DFT results

When the MnAu4Ag(101) surface in P4/mmm (9.4-Å-thick slab) is calculated with HSE06 (remark: not the ground state; doubtful), the D(E) averaged from about 0.2 eV below to about 0.2 eV above E_F is 0.282 states/eV per atom and the spin polarization ratio near the Fermi energy is 7.37 %.
When the Ru2Si(100) surface in C2/m (19.4-Å-thick slab) is calculated with HSE06, the D(E) averaged from about 0.2 eV below to about 0.2 eV above E_F is 0.473 states/eV per atom.
When the (110) surface of Co3CuAl2 in P4mm (7.9 Å film) is calculated with HISS, the D(E) averaged from about 0.2 eV below to about 0.2 eV above E_F is 0.233 states/eV per atom, the spin polarization ratio near the Fermi energy is 8.82 % and the largest local magnetic moment (spin contribution) is 1.884 μ_B.
We ran r2SCAN+rVV10 on the Ti4WCo3(110) surface in P4/mmm (8.5-Å-thick slab) and found that its D(E) averaged from about 0.2 eV below to about 0.2 eV above E_F is 0.858 states/eV per atom.
We ran r2SCAN on the La2Ni2Ga(100) surface in P4/mbm (10.8-Å-thick slab) and found that its D(E) averaged from about 0.2 eV below to about 0.2 eV above E_F is 0.838 states/eV per atom.
We ran r2SCAN on the Sc3AsTe2(010) surface in C2/c (18.0-Å-thick slab) and found that its D(E) averaged from about 0.2 eV below to about 0.2 eV above E_F is 0.657 states/eV per atom.
When the HfNb2VN4(11-20) surface in P3m1 (4.4-Å-thick slab) is calculated with vdW-DF3-opt1, the D(E) averaged from about 0.2 eV below to about 0.2 eV above E_F is 0.686 states/eV per atom.
When the (100) surface of BaAu4As2 in C2/m (4.0 Å film) is calculated with PBEsol, the D(E) averaged from about 0.2 eV below to about 0.2 eV above E_F is 0.584 states/eV per atom.
We ran HSE06 on the Ca2ScO3(001) surface in Immm (9.9-Å-thick slab) and found that its D(E) averaged from about 0.2 eV below to about 0.2 eV above E_F is 0.207 states/eV per atom.
When BaAg2 in P6/mmm is calculated with PBEsol, the D(E) averaged from about 0.2 eV below to about 0.2 eV above E_F is 0.406 states/eV per atom, the average Fermi velocity is 5.727 10⁵ m/s, the arithmetic mean of the Voigt and Reuss shear moduli is 16.57 GPa, the E_Hill is 43.49 GPa, the stiffness matrix element C11 is 75.25 GPa and the stiffness matrix element C12 is 43.68 GPa.
When the BaSrGe3(100) surface in Cmcm (9.7-Å-thick slab) is calculated with r2SCAN+D3(BJ)-ATM, the D(E) averaged from about 0.2 eV below to about 0.2 eV above E_F is 0.437 states/eV per atom.
We ran WC on the (100) surface of IrSn4 in P4/nbm (12.7 Å film) (remark: doubtful) and found that its D(E) averaged from about 0.2 eV below to about 0.2 eV above E_F is 0.553 states/eV per atom.